First-principles data

compound; space group; system; functional; remark; result
clean AlN(10-10); -; neutral S atom on N's site, 1.23 nm² cell; r²SCAN+rVV10; the reference's carrier lies at the surface, so it depends on that one's depth; "net Bader charge on the S atom in the outermost atomic layer -1.66 e; Bader charge of the S atom in the second atomic layer -1.74 e; q_Bader(S), third atomic layer -1.75 e; Bader charge of the S atom in the fourth atomic layer -1.75 e; net Bader charge on the S atom in the sixth atomic layer -1.75 e"
HfO2; Pca21; S on O's site, on the 4a site with 3 Hf + 1 O neighbours at a mean 2.21 Å; r2SCAN meta-GGA; -; Q_Bader(S), q = +6 2.48 e